Simulation summary

Calculations on SiGe3O8 (P-4) with EV93 yield a theoretical direct gap Eg,dir of 4.669 eV.